Ag2MnPbS4 (I-42m) by PET-OMat-S (machine-learned potential) => minimum optical phonon frequency ω_min at the Γ point (imaginary modes negative) 31.19 cm-1
CaCu2Zn2 (I4/mmm) by HSE => bulk modulus 60 GPa
AgPt2Zn (I-4m2) by r²SCAN => mass density 15.25 g cm⁻³, mean nearest-neighbour (NN) spacing 2.769 Å, lattice parameter a 4.005 Å, lattice constant c 7.648 Å, average distance from the Ag site to its 12 nearest neighbors 2.790 Å
Pt5SbSn (P4/mmm) by PET-OMat-S (machine-learned potential) => V/N 18.0 Å³/atom